Computed values

Q: What does PBEsol give for tetragonal Al<sub>2</sub>NiCo [P4/mmm, tetragonal] (on the lattice of CoNiZn2)?
A: The lowest q = 0 optical phonon frequency ν<sub>opt</sub> (minus sign if imaginary) is 157.3 cm⁻¹.

Task: estimate the PET-OMat-S (machine-learned potential) result for orthorhombic CrNb<sub>5</sub> [Cmmm, orthorhombic] (at 15 GPa).
Answer: lowest q = 0 optical phonon frequency ν<sub>opt</sub> (minus sign if imaginary) 129.9 cm⁻¹

Q: What does SevenNet-l3i5+D3(BJ) (machine-learned potential) give for cubic CdSr<sub>3</sub>S<sub>4</sub> [Pm-3m, cubic]?
A: The lowest q = 0 optical phonon frequency ν<sub>opt</sub> (minus sign if imaginary) is -72.08 cm⁻¹.

Task: estimate the PBEsol result for orthorhombic AlGa<sub>3</sub>PAs<sub>3</sub> [Pmm2, orthorhombic] (-1.5% biaxial strain in the (001) plane).
Answer: lowest q = 0 optical phonon frequency ν<sub>opt</sub> (minus sign if imaginary) 65.68 cm⁻¹